Simulation summary

Task: estimate the LDA result for the Ag$_3$Pt (010) surface (C2/m) (7.1 Å thick layer).
Answer: work function 4.70 eV

Task: estimate the PBEsol+D3 result for the Ag$_6$Ca$_2$Zn (10-10) surface (P-3m1) (10.1 Å thick layer).
Answer: work function 3.38 eV

Q: What does r2SCAN give for the AlCuNb (110) surface (I4mm) (8.1 Å thick layer)?
A: The work function is 4.32 eV.

Q: What does HSE06 give for a (100) thin film of N$_5$Zr$_4$ (≈11 Å thick, N → P substitution at the outermost N sites)?
A: The work function is 4.16 eV.